DFT results

1. MnRu5Ga4 (space group P4/mmm), (110) surface, 8.4 Å film: WC total magnetic moment per atom 0.24 μB per atom
2. post-perovskite CaIrO₃: MS2 DOS near E_F (about ±0.4 eV) 0.355 states/eV per atom, electron spin polarization in an energy window around E_F -32.08 %, largest on-site spin moment 0.605 μB
3. BNbO4 (space group F-43m): LDA (remark: doubtful) electron band mass 2.64 m_e
4. MnFeCoPd (space group No. 99), (110) face, film 7.7 angstroms in thickness: GAM (remark: doubtful: it includes the strain energy of another functional's geometry) surface energy σ 1.44 J/m²
5. Ag₂Cu₅ (space group No. 166): EAM (force field) cell volume per atom 13.7 A^3/atom
6. PbSbO₂I (space group No. 63): PBE0 bulk modulus B_0 45 GPa
7. InSn (space group No. 141), (110) face, film 5.1 angstroms in thickness: HSE computed E_g 0.00 eV; vs experiment: bulk InSn (phase not stated): band gap 0 eV (a metal, no gap)
8. Mg₆YTi (space group No. 123), neutral Ti-on-Y antisite, supercell size: 32 atoms: PBEsol+DMFT largest local d moment surviving at long times in the paramagnet 2.161 μB, maximum instantaneous local moment of a d shell 2.594 μB
9. CaMgLa₄S₆ (space group No. 10): HSE (remark: doubtful: it includes the strain energy of another functional's geometry) heat of formation -2.15 eV per atom
10. YCuO₃ (space group No. 62), (100) face, film 9.3 angstroms in thickness: HSE computed lowest direct bandgap 1.781 eV
11. ordered Mg₀.₇₅Zn₀.₂₅O (space group No. 215), neutral Zn vacancy defect, 32-atom simulation cell, with respect to the elemental phases: r²SCAN defect formation energy 6.77 eV
12. Hf₃RuZn₂ (space group No. 123), (110) face, film 4.6 angstroms in thickness: r²SCAN+SOC E_vac − E_F 4.21 eV